Formula, System, Functional, Remark, Result
CH2C(O)CHC(CH2)O adsorbed on Rh(111) precovered with 4.0 N per nm², 1.01 nm² cell, optB88-vdW//rev-vdW-DF2, the same calculation in rev-vdW-DF2 missed its lab check on clean surfaces, "reaction energy to form it from the gases CH4, H2O and H2 4.64 eV; E_ads − E_ads(clean surface), positive if weaker 0.25 eV"
acac adsorbed on Ru(10-15), acac: acetylacetonate, RPBE//rev-vdW-DF2, the same calculation in rev-vdW-DF2 missed its lab check, "reaction energy to form it from the gases CH4, H2O and H2 5.17 eV"
SiClI adsorbate on the Si termination of TiSi(210) (axis convention b < c < a), -, rev-vdW-DF2, this method missed its lab check, "E_f (vs. HCl(g), SiH4(g), HI(g), H2(g)) -2.90 eV"
F on O's site in amorphous InGaZnO4 of low density (5.24 g/cm³), "at an O site originally bonded to Ga at 1.86 Å, Ga at 1.88 Å, Zn at 2.04 Å, Fermi level at the conduction band minimum, against ½F2 and ½O2", DFT (r2SCAN), a learned potential made the glass; not checked against measurements; one site in one model; in a larger cell the conduction band may take its electrons, "defect formation energy, q = -1 0.71 eV"